Computed values

Compound & Symmetry & Case & Theory & Remark & Result \\
\hline
zinc-blende InAs & F$\bar{4}$3m & rhodium substitutional on indium (RhIn) & DD-RSH-CAM & - & shortest Rh–As separation, defect charge 0 2.38 angstrom; magnitude of the Rh displacement from its lattice site for defect charge 0 0.21 angstrom \\
CuAu-ordered Ga$_{0.5}$Al$_{0.5}$As & P$\bar{4}$m2 & rhodium substitutional on gallium (RhGa), an ordered alloy & r²SCAN & this charge state isn't settled & shortest Rh–As separation, defect charge 0 2.41 angstrom; magnitude of the Rh displacement from its lattice site for defect charge 0 0.01 angstrom; shortest Rh–As separation, defect charge -1 2.44 angstrom; magnitude of the Rh displacement from its lattice site for defect charge -1 0.02 angstrom \\